An O atom (bonded to 2 Ga and 1 Zn; 2.90 Å from the defect) at an O vacancy holding one H (charge -1; as H on metal; the missing O was bonded to 2 In and 1 Zn; nearest metals Zn at 1.4 Å, Ga at 1.5 Å, In at 2.4 Å, Zn at 2.9 Å and Zn at 3.5 Å) in a-InGaZnO₄ cooled at a rate of 3 × 10¹² K/s was studied in r2SCAN (remark: not checked against measurements; a learned potential made the glass; metals trap two of the electrons, and in HSE06 such forms are almost never as stable as charge +1; without the cell's charged background, about 0.2 eV higher per unit of positive charge; with the core hole its sign may differ), where its initial-state O 1s core-level binding energy shift relative to the O average in the defect-free film equals -0.26 eV and its O 1s binding energy shift without final-state effects, relative to the same atom in the absence of the defect equals -0.12 eV.
Within r2SCAN on r2SCAN+rVV10 geometries, a C atom (in C11H24N3Zr; bonded to H, 2 C and Zr; one of 5 alike) of reacted ZrCp(NMe2)3 (turned into C11H24N3Zr (with H from the slab, on O)) on amorphous SiO₂ with a surface OH density of 4.1 nm⁻² (adsorbate coverage of 0.69 per nm²) (remark: one small patch, and a learned potential made the glass; the surface is metastable, as it has a lower form; other products may be lower) is found to have a net Bader charge of the carbon atom in the ground state of -0.16 e, a Q_Bader of C (final state, incl. core-hole charge) of -1.27 e, an adsorbate Bader electron gain in the core-hole state (overstates charge transfer) of 0.07 and a full span of initial-state C 1s XPS shifts within the set of like atoms (highest − lowest) of 0.10 eV.